With GW (G0W0 from r2SCAN), we obtain for rock-salt CaO (Fm-3m) a calculated bandgap energy of 6.08 eV. In the lab, CaO (Fm-3m) shows a band gap of 6.9 eV (rocksalt).
Calculations on SrZn2Bi2 (I4/mmm) with PET-OMat-S (machine-learned potential) yield a bulk modulus B0 of 44 GPa.
With LDA, we obtain for In2BrCl (Pmmn) (4 + 4 superlattice) (remark: doubtful: it includes the strain energy of another functional's geometry) a formation energy of -0.85 eV/atom.
Calculations on Hf2SiGeO8 (I-4m2) (1 + 1 superlattice) with HSE06 yield a ρ_calc of 7.320 g cm⁻³, an average nearest-neighbor distance ⟨dNN⟩ of 1.750 Å, a unit-cell parameter a of 6.607 Å, a c-axis lattice parameter of 6.086 Å, a mean Si–neighbor distance (4 nearest neighbors) of 1.629 Å and a mean Ge–neighbor distance (4 nearest neighbors) of 1.728 Å.
Calculations on Ba2Cu2BiAs (P-3m1) (2 + 2 superlattice) with HSE06 yield an electronic DOS in a window of about ±0.4 eV centered on the Fermi energy of 0.140 states/eV per atom.
Calculations on ReAuGa2 (Pmma) with r2SCAN (remark: doubtful: it relaxed to a cell whose proportions differ from the given one's by over 8%) yield an electronic DOS in a window of about ±0.4 eV centered on the Fermi energy of 0.473 states/eV per atom.
Calculations on TaVIr2 (P4/mmm) (2 + 2 superlattice) with PET-OMat-S (machine-learned potential) yield an average volume per atom of 15.0 Å³/atom.
Calculations on NbNiPt (Pmmm) (1 + 1 superlattice) with SevenNet-0 (machine-learned potential) yield an average volume per atom of 14.6 Å³/atom.
Calculations on Ag3Au3Sn2 (Pmn21) (2 + 2 superlattice) with r2SCAN yield a mean Au–neighbor distance (12 nearest neighbors) of 3.009 Å.
With PBEsol, we obtain for CoAgPtNiAl4 (Pmmm) (1 + 1 superlattice) a longitudinal acoustic velocity (polycrystalline average) of 5.360 km/s, a vt (polycrystal) of 2.565 km/s and an elastic Debye temperature θD of 363.0 K.
With r2SCAN, we obtain for Ti2SeS (P-6m2) (3 + 3 superlattice) a calculated bandgap energy of 0.00 eV.
Calculations on La2FeRuGe2 (P-4m2) (1 + 1 superlattice) with MACE-MPA-0 (machine-learned potential) yield a bulk modulus B0 of 53 GPa.